Simulation summary

triclinic C12H9ClN2S (P-1, No. 2) by r2SCAN+rVV10 => nearest neighbours (C–H) 1.08 Å, nearest neighbours (C–N) 1.31 Å, nearest neighbours (C–C) 1.35 Å, nearest neighbours (C–S) 1.73 Å, nearest neighbours (C–Cl) 1.74 Å
orthorhombic Zn4YSr2Si4 (Immm, No. 71) by DFT (r2SCAN) => nearest neighbours (Si–Si) 2.31 Å, nearest neighbours (Zn–Si) 2.40 Å, nearest neighbours (Y–Zn) 3.16 Å, nearest neighbours (Sr–Si) 3.20 Å
LiTlTeS3 (Cmcm) by DFT (r2SCAN) => nearest neighbours (Li–S) 2.41 Å, nearest neighbours (Te–S) 2.67 Å, nearest neighbours (Tl–S) 3.13 Å
monoclinic Ga6Zn5Mg (P2/m, No. 10) by DFT (r2SCAN) => nearest neighbours (Zn–Zn) 2.73 Å, nearest neighbours (Ga–Ga) 2.79 Å, nearest neighbours (Zn–Ga) 2.80 Å, nearest neighbours (Mg–Ga) 2.83 Å
orthorhombic CuCo2Ge2 (Pmma, No. 51) by DFT (r2SCAN) => nearest neighbours (Co–Ge) 2.36 Å, nearest neighbours (Cu–Cu) 2.48 Å
orthorhombic C2H8N2O3Pt (P212121, No. 19) by r2SCAN+rVV10 => nearest neighbours (N–H) 1.02 Å, nearest neighbours (H–C) 1.10 Å, nearest neighbours (C–O) 1.24 Å, nearest neighbours (Pt–O) 2.02 Å
KTlOs2O8 (C2/m) by DFT (r2SCAN) => nearest neighbours (Os–O) 1.73 Å, nearest neighbours (K–O) 2.76 Å, nearest neighbours (Tl–O) 2.80 Å
orthorhombic In2Sr5 (Ibam, No. 72) by DFT (r2SCAN) => nearest neighbours (Sr–In) 3.40 Å